Simulation summary

| Crystal | Space group | Case | Functional | Remark | Activation energy for net-transport (non-tracer) diffusion of W along the c axis at 300 °C [eV] | log10 D_W (cm²/s) at 100 °C, ∥ c, net transport, not tracer | log10 D_W (cm²/s) at 300 °C, ∥ c, net transport, not tracer | log10 D_W (cm²/s) at 400 °C, ∥ c, net transport, not tracer |
|---|---|---|---|---|---|---|---|---|
| Al5W | P6322 | 0.2 at.% excess W | RPBE + transition-state theory with r2SCAN vibrations | the same calculation in r2SCAN missed its lab check on diffusion in compounds; a lower path may exist | 2.90 | -42.8 | -29.1 | -25.3 |